Simulation summary

Crystal	Symmetry	Case	Functional	Remark	Result
the reaction C2H6* → 2 CH3* on Rh(211)	-	-	r2SCAN+rVV10//rev-vdW-DF2	not checked against measurements; the slab's lower magnetic state isn't used	ΔE of reaction with adsorbates at infinite separation -0.36 eV
the second transition state in the aqueous cleavage of the Si-N bond of Si(NH2)2F-NHSiH3 (a cluster model of silicon nitride) by HF	-	2 further explicit waters, etchant at 1 mol/L, associative path; at this point: Si-O forms and 2 H transfers	B3LYP-D4/C-PCM	-	distance between the central Si and the leaving N 1.772 Å; magnitude of the unstable-mode frequency 954 1/cm; interatomic distance r(Si-O) for the developing bond 2.045 Å; forming bond–leaving group bond angle 173 °
quartz (SiO$_2$)	P3$_2$21, #154	O vacancy complexed with S replacing O, μ$_{tot}$(q = 0) = 0 μB, μ$_{tot}$(q = -1) = 1 μB	HISS	the same atoms are lower as another defect; from an extrapolated curve; such values missed their lab check	reorganisation energy λ for q = -1, starting at the q = 0 equilibrium geometry 1.59 eV; mean number of phonons emitted (Huang–Rhys factor) on relaxing in charge state -1 from the charge 0 geometry 51
the reaction Hf(NH2)I* → Hf(NH)I* + H* on Hf/N-terminated HfN(100)	-	-	optB88-vdW//rev-vdW-DF2	the same calculation in rev-vdW-DF2 missed its lab check; the program warned about an electronic state; the barrier may be too low, as DFT didn't follow the whole path	activation energy (E$_a$) relative to the adsorbed reactant state 0.81 eV
monoclinic HfO2	P21/c	Ni on Hf's site, charge 0, spin 1, about C1 symmetry, nucleus: O with 3 Hf at 2.03 to 2.16 Å, 4.5 Å from the atom with the most spin	HSE	the ground state is unsure	principal component of A(¹⁷O) with the smallest absolute value -0.04 MHz; intermediate-magnitude principal value of the ¹⁷O hyperfine tensor 0.12 MHz; ¹⁷O principal hyperfine coupling constant (largest in magnitude) -8.51 MHz; A$_{iso}$^core(¹⁷O) 2.29 MHz
amorphous-phase HfSiO$_4$	-	one Ar atom, diffusion bottleneck of a single cell, in an Hf2Si6O8 ring, centered 1.48 Å from the closest atom of the guest-free glass, closest contact d(Ar–O) = 2.48 Å	PBE0-D3(BJ) on r2SCAN+rVV10 geometries	not checked against measurements; a learned potential made the glass; bonds of the glass change	E$_{TS}$ − E$_{gas}$ for permeation (TS: highest point of the easiest path through the glass, gas: free-gas reference state) 1.47 eV; overall diffusion barrier along the optimal minimum-energy path (MEP) through the glass, referenced to the lowest-energy site 1.76 eV
hexagonal TaN	P$\bar{6}$m2, #187	freestanding 0.72-nm-thick (0001)-oriented thin film, thickness 5 atomic layers, two Ta-terminated surfaces, plus an ordered top-side N adlayer, areal density 6.7 at./nm², T = 300 K, I ∥ [11$\bar{2}$0]	RPBE on rescaled r2SCAN geometries	not checked against measurements; for the clean film: functionals differ widely on its moments	ballistic conductance relative to the clean film along the same crystal direction 0.856
the gas-phase reaction WF6 + NH3 → WF5(NH2) + HF	-	-	r2SCAN-D4//PBE0-D3(BJ)	not checked against measurements	ΔH_298K for the reaction 52.4 kJ/mol
Ir(111)-(2×2) with 0.25 ML of O in fcc sites	-	O atom (bonded to S, and to Ir of the surface; one of 2 alike) of intact adsorbed SO2, adsorption density 0.98 nm⁻²	r2SCAN ΔSCF on r2SCAN+rVV10 geometries	not checked against measurements; a bond of the surface opens	O 1s binding energy shift relative to O bonded to S in gas-phase SO$_2$ (work function of the adsorbate-free surface added) -3.74 eV; initial-state component of the O 1s binding energy shift with respect to O bound to S in gaseous SO$_2$, vacuum-referenced by adding the adsorbate-free surface's work function -0.23 eV; final-state contribution to the O 1s core-level shift relative to O bonded to S in gas-phase SO$_2$, with the work function of the adsorbate-free surface added -3.51 eV
InGaZnO4	P2/m	S on O's site, with its cations ordered, on the O site with 3 In + 1 Zn neighbours at a mean 2.12 Å, net spin 0 μB at charge +4 and 1 μB at charge +3	DD-r2SCAN	it has rearranged away from the named sites; one charge is never the lowest (negative U); an unsure charge correction	(4+/3+) charge transition level above the VBM 2.57 eV; (4+/3+) charge transition level below the CBM 1.52 eV
tetragonal NbP	I4$_1$md, #109	freestanding 0.67-nm-thick (100)-oriented thin film, 4-layer slab	r²SCAN	-	geometry-optimised interlayer separation (layers 1 and 2 from the top) 1.548 Å; geometry-optimised interlayer separation (layers 2 and 3 from the top) 1.748 Å; geometry-optimised interlayer separation (layers 3 and 4 from the top) 1.548 Å
gaseous triethylantimony (SbEt3)	-	C atom (bonded to 3 H and C; one of 3 alike), gas phase, single molecule	PBEsol ΔSCF on r2SCAN+rVV10 geometries	its lab check passed, but lacked some of these elements	C 1s XPS binding energy on the vacuum scale with single-line experimental calibration 290.43 eV; C 1s BE shift from C with 4 bonded H neighbors in CH$_4$ vapor -0.41 eV
nitrogen incorporated in place of oxygen in an amorphous oxide of In, Ga and Zn in the atomic ratio 1:4:1	-	O site with O–Ga bonds of 1.88, 1.89 and 2.00 Å before defect formation, ε$_F$ at the CBM, μ = ½E(N$_2$) and ½E(O$_2$)	DD-PBE0	a learned potential made the glass; not checked against measurements, and a related check on crystals missed; a single hole may be bound too weakly; one site in one model; may include the glass's own relaxation	defect formation energy, q = 0 5.05 eV
AlN	P63mc	Zr on Al's site at the I1 stacking fault on (0001), charge +1	r²SCAN	-	Q$_{Bader}$(Zr), site nearest the fault plane 2.30 e; shortest interatomic distance from Zr at the site adjacent to the fault plane (closest site) 2.037 Å; zirconium Bader net charge away from the fault (bulk-like site) 2.31 e; nearest-neighbor distance of Zr far from the fault 2.038 Å
Si$_3$N$_4$-capped RuAl(110) in the CsCl structure, thin cap generated by melt-quench	-	49 atoms/nm² layer, averaged over 2 samples, 101 Å² surface cell	r²SCAN	a learned potential made the layer	mean Al–N bond distance across the interface between added atoms and substrate 1.94 Å; mean Al–Si bond distance across the interface between added atoms and substrate 2.71 Å; mean Ru–N bond distance across the interface between added atoms and substrate 2.22 Å; mean Ru–Si bond distance across the interface between added atoms and substrate 2.51 Å
an adlayer of atomic Si on Ru(10-15)	-	1.35 nm² cell	rev-vdW-DF2	at best metastable in rev-vdW-DF2	average formation energy per adsorbate with respect to SiH$_4$ and H$_2$ gases, 23.6 adsorbates/nm² -0.61 eV
Si	-	interstitial O complexed with interstitial F, charge +1, C1 but nearly Cs symmetry, local vibrational mode: the 2nd highest of 3	r²SCAN	-	isotopic shift in harmonic frequency when the defect's ¹⁶O is replaced by ¹⁸O -10.7 1/cm
isolated system of one neutral strontium atom and one neutral rhenium atom	-	Φ = V/V$_C$, with V$_C$ the bare-nucleus Coulomb repulsion, lowest electronic state found	scalar-relativistic r2SCAN	not checked against measurements	screening function at r = 0.35 Å 0.0823; screening function at r = 0.4 Å 0.0646; screening function at r = 0.45 Å 0.0512; screening function at r = 0.5 Å 0.0403; screening function at r = 0.6 Å 0.0255; screening function at r = 0.7 Å 0.0169
O interstitial in amorphous In-Ga-O (In:Ga = 1:5)	-	at a site where it rests at charge 0 as a peroxide ion, with O bonded to Ga at 1.94 Å, Ga at 1.95 Å, and O bonded to Ga at 1.94 Å	HSE	a learned potential made the glass; not checked against measurements, and a related check on crystals missed; a single hole may be bound too weakly; one site in one model; includes a lasting rearrangement of the glass	effective two-electron correlation energy (U_eff) -0.99 eV
clean Cu(111) vs. a-Si$_3$N$_4$ bearing 4.3 NH$_2$/nm² and 4.3 NH/nm²	-	initial uptake of tetrakis(tert-butoxo)hafnium after the inhibitor pyridine (100 Pa; a full layer wherever it stays), at 10 Pa precursor	transition-state theory on optB88-vdW//r2SCAN+rVV10 (no better than guessing on published processes)	r2SCAN+rVV10 missed its lab check on sticking probabilities; first steps on ideal surfaces, not a film's selectivity; one patch of a glass that a learned potential made; the slab has a lower form; this approach missed its lab check on selectivity; uptake on Cu(111) is rough	log10 uptake rate on Cu(111) minus log10 uptake rate on Si$_3$N$_4$ at 150 °C -0.5
ion-pair dissociation of gaseous BeBr into Be⁺ and Br⁻ by electron impact	-	-	B2GP-PLYP-D3(BJ)//ωB97X-D3(BJ)	not checked against measurements	thermodynamic energy threshold E$_{thr}$ at 0 K 8.98 eV
reactant complex of the gas-phase ligand exchange Ir(Me-amd)(CO)2 + BH3 → IrH(CO)2 + BH2N(C(CH3)(NCH3))(CH3)	-	singlet; Me-amd: N,N'-dimethylacetamidinate	ωB97M-V//ωB97X-D3(BJ)	not checked against measurements	enthalpy at 298 K with respect to the infinitely separated reactants -109.9 kJ/mol
adsorbed SiH$_4$ + adsorbed I → adsorbed SiH$_3$ + adsorbed HI on Si-terminated TaSi$_2$(10$\bar{1}$2)	-	-	rev-vdW-DF2	not checked against measurements; the surface itself rearranges	ΔE of reaction with adsorbates at infinite separation 1.24 eV
adsorbed Rh3 cluster on the basal plane of monolayer 1T-PtSe$_2$	-	most stable cluster geometry obtained, surface reaction not included	rev-vdW-DF2	the same calculation in r2SCAN+rVV10 missed its lab check; rests on an intact structure that is metastable against reacting with the surface; the flat form isn't level	island binding energy per atom with respect to well-separated adatoms (> 0 if bound) 0.43 eV; excess energy per atom relative to the bulk metal 2.30 eV; per-atom atomization energy of the supported cluster, to free atoms and the bare surface 3.81 eV
GaAs	-	interstitial C, charge +1, spin 1/2, about C2v symmetry, nucleus: Ga with 1 C at 1.90 Å and 2 As at 2.36 Å, 1.9 Å from the atom with the most spin	PBEsol on HSE06 geometries	the isotropic part lacks core polarization	⁶⁹Ga isotropic hyperfine coupling -83.2 MHz; axial hyperfine coupling constant b of ⁶⁹Ga (with A∥ = a + 2b) -0.60 MHz
zinc-blende SiC	-	Cr replacing Si, neutral charge state, spin magnetic moment 2 μ$_B$	PBEsol (partly with r2SCAN force constants) + T-matrix and Boltzmann transport	the same calculation in r2SCAN missed its lab check; leaves out scattering by the defect's spin or reorientation; may not be converged in the phonon mesh; from a small supercell, whose images affect the defect strongly	κ$_L$ at 300 K with 1 × 10¹⁷ defects/cm³ 482 W m-1 K-1; lattice thermal conductivity κ$_L$ (300 K, 1e18 defects/cm³) 473 W m-1 K-1; lattice thermal conductivity at 300 K for a defect concentration of 1 × 10¹⁹ cm⁻³ 416 W m-1 K-1; lattice thermal conductivity κ$_L$ (300 K, 1e20 defects/cm³) 262 W m-1 K-1; κ$_{ph}$ (T = 300 K, n$_{def}$ = 1 × 10²¹ cm⁻³) 124 W m-1 K-1
silyl-transfer reaction Ta(CH$_3$)$_3$Cl$_2$ + Si$_2$H$_6$ → Ta(SiH$_3$)(CH$_3$)$_3$Cl + SiH$_3$Cl in the gas phase	-	-	CCSD(T)//ωB97X-D3(BJ)	not checked against measurements	298 K reaction enthalpy 92.3 kJ/mol
NiAl(110) with 4.3 Cl per nm² on its terrace	-	etch step *AlCl + *Cl → AlCl2(g) (the Al is an adatom, and takes Cl from the terrace), 0.92 nm² cell	r2SCAN+rVV10	not checked against measurements; a higher saddle may lie on the way; the open-shell product is less sure	overall activation barrier including product desorption (maximum energy increase from any state to a subsequent one) 3.38 eV
amorphous mixed oxide of indium, gallium and zinc in the atomic proportions 1:2:1	-	In atom (neighbours O at 2.05, 2.13, 2.15, 2.17, 2.23 and 2.63 Å; nearest metal Ga at 3.12 Å; 3.2 Å from the defect) at interstitial H (charge 0; as H on metal; nearest metals Zn at 1.8 Å, Ga at 2.2 Å, In at 3.2 Å, In at 3.3 Å and Ga at 3.3 Å)	HSE06 on r2SCAN geometries	a learned potential made the glass; the structure isn't a minimum in HSE06; this method's Ga and In couplings were 30 to 70% too small in two measured radicals; the isotropic part lacks core polarization; this form is never the stable one in HSE06	isotropic part of the ¹¹⁵In hyperfine tensor -18.9 MHz; ¹¹⁵In HFCC (smallest-magnitude principal component) -18.5 MHz; A$_{mid}$(¹¹⁵In) (hyperfine principal value of intermediate magnitude) -18.7 MHz; principal value of A(¹¹⁵In) with the largest magnitude -19.4 MHz
amorphous Al$_2$O$_3$ surface with an OH density of 7.2 nm⁻²	-	reaction [CHO2]* + MoO2Cl2 → Cl* + [CHO2]MoO2Cl* at a full inhibitor layer of HCOOH (bound by HCOOH + OH* → CHO2* + H2O; 4.5 per nm²), simulation cell cross-section 1.11 nm²	rev-vdW-DF2//r2SCAN+rVV10	not checked against measurements; one patch of a glass that a learned potential made; other bonds change too; the slab has a lower form	reaction energy with the products still adsorbed, referenced to the separated reactants -0.37 eV
W(110) whose terrace holds 0.9 F atoms per nm²	-	etch step *WO + *F → WOF(g) (the W is an adatom, and takes F from the terrace), 1.13 nm^2 surface supercell	rev-vdW-DF2//r2SCAN+rVV10	not checked against measurements; the open-shell product is less sure	overall activation barrier including product desorption (maximum energy increase from any state to a subsequent one) 6.35 eV
hexagonal BiPd	P6$_3$/mmc, #194	r²SCAN geometry	HSE	-	mean Fermi velocity v$_F$ 12.1 ×10⁵ m/s